Simulation summary

| Formula | Symmetry | Method | Result |
|---|---|---|---|
| Lu3Ga5O12 | Ia-3d | an estimate of Ce³⁺'s light (r2SCAN+U ΔSCF and a learned potential's force constants, scaled to measurement) | estimated photon energy of 5d → 4f emission from trivalent cerium 2.83 eV |
| RbW₃₀Mo₁₂Bi₄ | P4/mmm | r2SCAN | ECS flatness 9.4 |
| FePtP₆ | C2/m | r2SCAN | net magnetic moment μ 0.0 μ_B/atom |
| LiTiB₃ | R3̄m | r2SCAN | net magnetic moment μ 0.0 μ_B/atom |
| Y₇HfW₇SiO₃₂ | P1 | r2SCAN+U | formation energy -2.9 eV atom⁻¹ |
| In₃SbSe₃ | Pm | r2SCAN+rVV10 | shear modulus 12 GPa; Young's modulus 31 GPa |
| Ga₄Al₅Sb₉ | C2 | HSE06 with spin-orbit coupling | HSE06 direct–fundamental gap difference including SOC 0.17 eV; HSE06 band gap reduction due to spin-orbit coupling 0.23 eV |
| Ti₃Mo₂Tc₂ | R3̄m | the RPA on formation and cohesion (on r2SCAN's orbitals) | RPA atomization energy per atom 6.12 eV atom⁻¹ |